Computed values

* Co-Pt-Cu-Ni compound CoPt$_3$CuNi$_3$ in C2, #5: EAM (force field) B$_0$ 198 GPa
* ordered Zr$_{0.5}$Ti$_{1.5}$Ge in Fmm2, #42: MACE-MPA-0 (machine-learned potential) B$_0$ 135 GPa
* ScV$_3$B$_8$ (scandium vanadium boride) in P6/mmm, #191, neutral antisite vanadium on the scandium sublattice, relative to the pure elements, supercell of 48 atoms: HSE (remark: doubtful: it includes the strain energy of another functional's geometry) energy of formation 1.2 eV
* LaCu2F6 in C2/m, (110) surface, 14.7 Å film: HISS largest on-site spin moment 0.793 μB
* TiGeO$_4$ in C2/m, #12, (110) surface plane, 10.5-Å-thick slab: PBEsol+U electron affinity (EA) 4.4 eV
* Cs$_5$AgBr$_4$ (cesium silver bromide) in I4/mmm, #139, potassium replacing cesium (KCs) (next to 6 Br), 10% K substitution: DD-r²SCANH computed maximum gap around the Fermi energy 3.177 eV, computed HOMO-LUMO gap 3.177 eV
* dilithium oxide in Pnma, #62, iridium replacing lithium (IrLi) (3-fold site), 6.25% Ir substitution: HSE computed maximum gap around the Fermi energy 3.823 eV, computed HOMO-LUMO gap 3.823 eV [experiment: undoped Li2O (Fm-3m): band gap 8.0 eV (single crystal)]
* ordered Mg$_{0.5}$Hg$_{0.25}$Zn$_{0.25}$Se in I$\bar{4}$2m, #121, copper replacing magnesium (CuMg), 1 out of 8: r²SCAN total spin magnetic moment of the cell 1 μB, largest on-site spin moment 0.314 μB
* In2SnBr2I2 in C2/m, (110) surface, 12.4 Å film: rMS-RPBEl (remark: doubtful: it includes the strain energy of another functional's geometry) surface formation energy 0.0 J m⁻²
* MgYCo4 in F-43m: r²SCAN crystal density 6.718 g/cc, mean nearest-neighbour distance 2.621 angstrom, lattice parameter a 7.013 angstrom, mean nearest-neighbour (NN) distance of cobalt for a coordination number of 6 2.480 angstrom
* Yb-Ni-Sn-Pb compound Yb$_2$Ni$_4$SnPb in P4/mmm, #123: GGA-PBEsol mean atomic volume 17 A^3/atom
* ordered Mg$_{0.5}$Zn$_{0.5}$O in P4/nmm, #129, copper replacing zinc (CuZn), 1 out of 8: r²SCAN+D3(BJ) total spin magnetic moment of the cell 1 μB, largest on-site spin moment 0.669 μB
* Cd$_3$SeTe$_2$ in Cc, #9, (010) surface plane, 20.2-Å-thick slab: SOGGA computed minimum direct energy gap 0.894 eV
* ordered CdSe$_{0.625}$Te$_{0.375}$ in Pm, #6, neutral antisite tellurium on the selenium sublattice (TeSe) (site 2 of 5), relative to the pure elements, supercell of 32 atoms: HSE (remark: doubtful: it includes the strain energy of another functional's geometry) energy of formation 0.4 eV
* AgSnCl$_3$ (silver tin chloride) in R$\bar{3}$, #148: PET-MAD-S 1.6 (machine-learned potential) mean atomic volume 27 A^3/atom
* CoPt5 in P-62m: r²SCAN density of electronic states g(E) within roughly 0.4 eV on either side of the Fermi level 1.121 states/eV per atom, DOS spin polarization near E$_F$ -40.48 %, largest on-site spin moment 2.377 μB
* AuGa$_5$Te$_8$ (gold gallium telluride) in C2, #5, neutral vacant gallium site (VGa) (site 4 of 4), relative to the pure elements, supercell of 56 atoms: GGA-PBEsol energy of formation 1.7 eV
* Hf-Au-In compound HfAuIn in P$\bar{6}$m2, #187, (11$\bar{2}$0) surface plane, 9.3-Å-thick slab: BEEF-vdW workfunction 4.5 eV
* Ti$_4$Ta$_2$C$_5$ (titanium tantalum carbide) in C2/m, #12: PET-OMAD-S (machine-learned potential) lowest optical phonon frequency at Γ (imaginary shown as negative) 167.8 1/cm
* BaPd$_2$P$_4$ (barium palladium phosphide) in I4/mmm, #139, (100) surface plane, 3.4-Å-thick slab: HSE (remark: doubtful) density of electronic states g(E) within roughly 0.2 eV on either side of the Fermi level 0.260 states/eV per atom
* TaNbMnB$_4$ (tantalum niobium manganese boride) in Imm2, #44, (010) surface plane, 8.0-Å-thick slab: r²SCAN (remark: doubtful) surface formation energy 3.5 J m⁻²
* La8SbP3Te4 in R-3m, neutral Te vacancy (site 2 of 2), 32-atom cell: GGA-PBEsol density of electronic states g(E) within roughly 0.4 eV on either side of the Fermi level 0.529 states/eV per atom
* NbRu$_3$Ge$_2$ (niobium ruthenium germanide) in P4/mmm, #123, (101) surface plane, 8.6-Å-thick slab: HSE density of electronic states g(E) within roughly 0.2 eV on either side of the Fermi level 0.368 states/eV per atom
* Zr-V-Co-Cu compound Zr$_2$VCoCu$_2$ in C2/m, #12: GGA-PBEsol ΔH$_f$ -0.1 eV per atom